We ran optB88-vdW//r2SCAN+rVV10 on the reaction Ru(PhEt)(Et-chd) → Ru(PhEt)* + Et-chd* (Ru(PhEt)(Et-chd) = (1-ethyl-1,4-cyclohexadiene)(ethylbenzene)ruthenium) at a full inhibitor layer of pyridine (bound by pyridine → C5H4N* + ½ H2; 4.7 per nm²), less one molecule per cell, on clean copper (111) surface (1.48 nm² surface unit cell) (remark: not checked against measurements; a higher saddle may lie on the way; a spectator ligand has slipped on or left its metal; from a constrained structure, not a true saddle; the inhibitors move aside, over an unknown barrier) and found that its ETS − E(separated reactants) is 2.32 eV, its activation barrier from the adsorbed state is 3.47 eV and its shift of the transition-state energy by the inhibitor, inhibited less uninhibited surface, each at its best site is 2.50 eV.